First-principles data

With r2SCAN meta-GGA, we obtain for B on Si's site next to a vacancy of N in beta-Si3N4 (P63/m) (charge +2, on the N site with 3 Si at 1.73 Å) (remark: such values missed their lab check) an initial-state N 1s binding-energy shift from the perfect crystal (mean over 2 atoms 1.9 Å from the defect's centre, the lower in value of 2 sorts there) of 0.94 eV, an initial-state N 1s binding-energy shift from the perfect crystal (one atom 1.9 Å from the defect's centre, the higher in value of 2 sorts there) of 1.14 eV, an initial-state N 1s binding-energy shift from the perfect crystal (mean over 2 atoms 3.0 Å from the defect's centre, the lower in value of 2 sorts there) of 1.16 eV, an initial-state N 1s binding-energy shift from the perfect crystal (one atom 3.0 Å from the defect's centre, the higher in value of 2 sorts there) of 1.76 eV, an initial-state N 1s binding-energy shift from the perfect crystal (mean over 2 atoms 3.3 Å from the defect's centre) of 1.55 eV and an initial-state N 1s binding-energy shift from the perfect crystal (mean over 2 atoms 3.8 Å from the defect's centre) of 1.56 eV.
With transition-state theory on rev-vdW-DF2//r2SCAN+rVV10, we obtain for the reaction HfCl4 → HfCl3* + Cl* at a full inhibitor layer of trimethoxy(propyl)silane (bound by Si(nPr)(OMe)3 + H* → SiC5H13O2* + CH4O; 2.5 per nm²), less one molecule per cell, on a-HfO₂ with a surface OH coverage of 6.7 per nm² (1.19 nm² cell, gas at 10 Pa) (remark: not checked against measurements; from a constrained structure, not a true saddle; one patch of a glass that a learned potential made; with estimated vibrations) a log10 of the rate constant of the reaction from the adsorbed state in s⁻¹ (250 °C) of 4.3.
Calculations on the gas-phase protolysis MoO2Cl2 + HN(CH3)2 → MoO2(N(CH3)2)Cl + HCl with PW6B95-D3(BJ)//ωB97X-D3(BJ) (remark: the same calculation in ωB97M-V missed its lab check on activation energies) yield an activation enthalpy at 298 K (from separated reactants, singlet path) of 42.2 kJ/mol.
Calculations on the aqueous-phase ligand exchange between [Sn(OH)₄(H₂O)₂] and HF yielding [SnF(OH)₃(H₂O)₂] + H₂O with LC-ωPBE-D3(BJ)/SMD//B3LYP-D4 with no outer waters (remark: not checked against measurements, and ωB97M-V/SMD's mean absolute error on binding constants is 8.1 log units) yield a log10 of the equilibrium constant at 25 °C of 8.9.
Calculations on a free-standing (011) slab of monoclinic (P21/c) Hf₀.₅Zr₀.₅O₂ with 6 cation layers (Hf and Zr in alternate planes, bare) with one-shot HSE06 on r2SCAN+rVV10 orbitals and geometries (remark: this method missed its lab check; the k-mesh can miss a band edge) yield an ionisation energy (from the bulk band edge, mean of both faces) of 7.04 eV.
Calculations on Cu (Fm-3m, no. 225) (in biaxial tension in (111), equal strains in the plane, free along its normal) with r2SCAN meta-GGA (remark: past the first instability in r2SCAN) yield a strain normal to the plane (at 12% biaxial strain) of -9.3 %, a strain normal to the plane (at 14% biaxial strain) of -11.1 %, a strain normal to the plane (at 16% biaxial strain) of -12.9 % and a strain normal to the plane (at 18% biaxial strain) of -14.9 %.
With RPBE//r2SCAN+rVV10, we obtain for bare Al(111) following bromine adsorption, 7.3 × 10¹⁴ cm⁻² Br added (0.83 nm² cell) (remark: a rebuilt layer, which a real surface needn't reach; r2SCAN+rVV10 missed its lab check on level shifts) a work function of 5.50 eV and a change in work function from the unmodified surface of 1.49 eV.
Calculations on Sc- and F-doped o-HfO₂ (Pca2₁), Sc on 3.12% of cation sites and F on 1.56% of anion sites (stress-free, one quasi-random Hf31ScO63F cell, single domain, axis 1 the long one and 3 along the polarization as counted from fluorite) with DFT-LDA (remark: not checked against measurements) yield an elastic constant C11 of 428 GPa, an elastic constant C22 of 415 GPa, an elastic constant C33 of 402 GPa, an elastic constant C23 of 140 GPa, an elastic constant C13 of 134 GPa and an elastic constant C12 of 171 GPa.
With HISS, we obtain for a molecule of N₂ occupying an interstice in an amorphous oxide of Ga and Zn in the atomic ratio 1:5 (at a site beside a void where it rests at charge 0 as an N2 molecule, with N bonded to no metal, and N bonded to no metal, Fermi level at the conduction band minimum, against N2 gas) (remark: a learned potential made the glass; not checked against measurements; without dispersion; one site in one model) a formation energy (charge 0) of 0.75 eV.
Calculations on N(CH₃)₂ transfer from Al(N(CH₃)₂)3I* to the Al-terminated Al₃Ta(110) surface to give Al(N(CH₃)₂)2I* and N(CH₃)₂* with harmonic transition-state theory on RPBE//rev-vdW-DF2 (remark: the barrier may be too low, as DFT didn't follow the whole path) yield a log10 of the forward rate constant in s⁻¹ (200 °C) of 10.3, a log10 of the forward rate constant in s⁻¹ (300 °C) of 10.7, a log10 of the forward rate constant in s⁻¹ (400 °C) of 11.0 and a log10 of the backward rate constant in s⁻¹ (300 °C, per site at unit coverages) of -1.3.
Calculations on the initial uptake of Hf(NO3)4 after the inhibitor acetic acid (100 Pa; a layer with a one-molecule gap in each cell wherever it stays) on clean Cu(111) surface versus an a-SiO₂ surface with 4.1 OH groups per nm² (precursor at 10 Pa) with transition-state theory on optB88-vdW//r2SCAN+rVV10 (no better than guessing on published processes) (remark: r2SCAN+rVV10 missed its lab check on sticking probabilities; first steps on ideal surfaces, not a film's selectivity; one patch of a glass that a learned potential made; the slab has a lower form; this approach missed its lab check on selectivity; uptake on Cu(111) is rough) yield a log10 of the uptake rate on Cu(111) over that on SiO2 (150 °C) of -1.0.
With PBEsol ΔSCF on r2SCAN+rVV10 geometries, we obtain for an N atom (bonded to H and 2 Si) of intact adsorbed SiMe3(NHSiMe3) on clean C54-TiSi₂(001) (coverage 0.64 per nm²) (remark: not checked against measurements; the thin slab distorts; the surface is metastable, as it has a lower form; a bond of the surface opens; the hole is probably overscreened in this small cell) a core-level N 1s binding-energy shift (relative to N bonded to H and 2 Si in gaseous SiMe3(NHSiMe3), after adding the adsorbate-free surface's work function) of -0.57 eV.
Calculations on the gas-phase reaction CH3C(CH2)NCH2 → CH3CCH2 + CH2N with a collision-limit estimate on ωB97M(2)//PBE0-D3(BJ) with Lindemann falloff (remark: not checked against measurements) yield a log10 of an upper bound on the rate constant in s⁻¹ (300 °C, in 100 Pa of N2) of -13.6.
Calculations on the gas-phase reaction GeCl3(OiPr) → GeHCl3 + Me2CO with CCSD(T)//PBE0-D3(BJ) (remark: not checked against measurements) yield a reaction enthalpy at 298 K of 92.0 kJ/mol.
Calculations on [Ce(O₂)(H₂O)₆]2+ in water (dodecahedral, singlet, ligand bound by 2 O; ligand, in any protonation state: peroxide) with ωB97M-V/SMD//B3LYP-D4 with 12 explicit outer waters yield a total intrinsic atomic orbital charge on the outer waters of 0.57 e.
With HSE06 hybrid DFT, we obtain for Ge on Si's site next to a vacancy of Si in diamond cubic Si (Fd-3m) (charge +1, spin 1/2, about Cs symmetry, nucleus: Si with 3 Si at 2.34 to 2.37 Å, 3.86 Å from the atom with the most spin, mean of 2 alike) (remark: sensitive to the k-mesh) a net spin on the atom (in its Voronoi cell) of 0.022 electrons, a net s spin on the atom (in its PAW sphere) of 0.003 electrons, a net p spin on the atom (in its PAW sphere) of 0.004 electrons and a net d spin on the atom (in its PAW sphere) of 0.001 electrons.